Calculated properties

Compound, Space group, Method, Result
Fe6Ga2Al, "C2/m, #12", r2SCAN meta-GGA, "electrons per atom (filled shells, Al 3p) 2.5; band centre from the Fermi level (filled shells, Al 3p) -3.98 eV"
Sc2AlGe2, "C2/m, #12", r2SCAN meta-GGA, "electrons per atom (filled shells, Ge 4p) 3.1; band centre from the Fermi level (filled shells, Ge 4p) -3.46 eV"